{"formula": "Ca4YO(BO3)3", "sg": "Cm", "xc": "r²SCAN", "net moment [μB per atom]": 0.00}
{"formula": "Ba3MoN4", "sg": "Pbca", "xc": "B3LYP", "net moment [μB per atom]": 0.00}
{"formula": "Ag2MgSnS4", "sg": "P-42m", "xc": "r²SCAN", "net moment [μB per atom]": 0.00}
{"formula": "Li2ZrN2", "sg": "P-3m1", "xc": "r²SCAN", "net moment [μB per atom]": 0.00}
{"formula": "BeGeAs2", "sg": "I-42d", "xc": "r²SCAN", "net moment [μB per atom]": 0.00}
{"formula": "Cd4OS3", "sg": "Pmn21", "xc": "r²SCAN+rVV10", "net moment [μB per atom]": 0.00}
{"formula": "LiVP2Se6", "sg": "C2", "xc": "r²SCAN+rVV10", "remark": "the magnetic order is undecided", "net moment [μB per atom]": 0.20}
{"formula": "Ga2SiTe", "sg": "I-42d", "xc": "r²SCAN+rVV10", "net moment [μB per atom]": 0.00}